Crystal	Space group	Functional	Compression modulus [GPa]	measured
zinc-blende InP	F-43m	r2SCAN	69	bulk modulus = 71 GPa (cubic)
BaCa₄Te₅	C2/m, no. 12	r2SCAN	37	-
HfTiVN₃	P3m1, no. 156	HSE06	274	-
Lu4PdPt3P4	Fmm2	PBEsol	139	-
ScNbB2	Amm2	PBEsol	186	-
In₄BAsP₂Sb₂	Cm, no. 8	PET-MAD-S 1.6+D3(BJ) (machine-learned potential)	63	-
TiNiSi	P6̄2m, no. 189	PBEsol	188	-
SnPbGe2	Pmc21	MACE-MPA-0 (machine-learned potential)	39	-
Pd10CoNi	I4/mmm	PBEsol	205	-
RbKLiRhH₆	P3m1, no. 156	PET-OMAD-S (machine-learned potential)	17	-
Mg2BeHgZn2S6	C2	PET-OMAD-S (machine-learned potential)	68	-
Sc₂TeS	P6₃/mmc, no. 194	MACE-MPA-0 (machine-learned potential)	76	-
KCu₄P₃	R3̄m, no. 166	PBEsol	70	-
ZrSi	Fm-3m	r2SCAN	116	-
LiNi₂Au₉	P3̄m1, no. 164	HSE06	139	-
Ga₂Al₂As₃Bi	Fmm2, no. 42	GFN1-xTB (tight binding)	50	-